Simulation summary

[rVV10] InSe2 (C2/m, No. 12): lattice parameter a = 7.482 Å, lattice parameter b = 4.004 Å, c-axis length = 10.94 Å, mass density = 5.553 g/cm3, ⟨d_NN⟩ = 2.608 Å, average nearest-neighbor distance for selenium atoms = 2.557 Å
[SOGGA] ilmenite-type zinc metagermanate, Au_Zn, sublattice concentration 1/8: total magnetic moment per cell = 0.998 Bohr magnetons, max. atomic spin moment m_s = 0.505 Bohr magnetons
[DFT (PBEsol)] scheelite-type F4SrZn, (001)-oriented surface, slab thickness = 8.7 Å: surface energy σ = 0.45 J/m2
[r2SCAN+rVV10] ordered GeSe0.75Te0.25 (P2_1/m, No. 11), ultrathin sheet, 1-layer: ⟨d_NN⟩ = 2.551 Å, height difference Δz between the highest and lowest atoms = 2.782 Å, lattice parameter a = 3.932 Å
[r2SCAN+SOC] CaGe2P2 (R-3m, No. 166), neutral Ar_i, 35-atom supercell: N(E) within ~0.4 eV of E_F = 0.116 states/eV per atom
[r2SCAN+D3(BJ)] Au2F8Sn (P-1, No. 2), ultrathin sheet, 1-layer (remark: doubtful): hole effective mass m_h* harmonically averaged over directions = 6.269 m0
[sX-LDA] BeS5Zn4 (I-4m2, No. 119), (100)-oriented surface, slab thickness = 3.7 Å: computed minimum vertical band gap = 3.773 eV
[r2SCAN meta-GGA] ZrRhCuSi2 (I-4m2), (100) surface, 7.5 Å film: computed E_gap = 0.00 eV
[DFT (PBEsol)] Cl4F2PdRb2 (C2/m, No. 12), Cu_Pd, sublattice concentration 1/4: total magnetic moment per cell = 1.024 Bohr magnetons, max. atomic spin moment m_s = 0.486 Bohr magnetons
[r2SCAN+D4] InGa2TeSe2 (P3m1), neutral Ga vacancy (next to 1 In and 3 Se), 48-atom cell: max. atomic spin moment m_s = 0.084 Bohr magnetons
[SG4] BY (R-3m, No. 166), neutral V_Y, 28-atom supercell: N(E) within ~0.4 eV of E_F = 0.699 states/eV per atom
[DFT-LDA] germanium ditelluride (GeTe2), film with its surfaces parallel to the (001) planes, thickness ≈ 12 Å: EA = 5.09 eV
[MACE-MPA-0 (machine-learned potential)] N2OZr2 (C2/m, No. 12), neutral V_Zr (5-fold site), 30-atom simulation cell, with respect to the elemental phases: ΔE_f = 9.08 eV
[DFT (PBEsol)] Na2AgSbBr6 (R3), S substituting for Br (site 1 of 2), 1 in 24 (remark: doubtful): energy of substitution = 1.62 eV
[PET-OMat-S (machine-learned potential)] Cu2GaY4Zn (R-3m, No. 166), neutral V_Y (next to 4 Cu, 3 Ga and 1 Zn), 32-atom simulation cell, with respect to the elemental phases: ΔE_f = 2.05 eV
[PBEsol+DMFT] copper metasilicate (CuSiO3) (Pmma, No. 51), P_O (2-fold site), sublattice concentration 1/18 (remark: not the ground state): largest local d moment surviving at long times in the paramagnet = 0.865 Bohr magnetons, max. d-shell μ_inst = 0.971 Bohr magnetons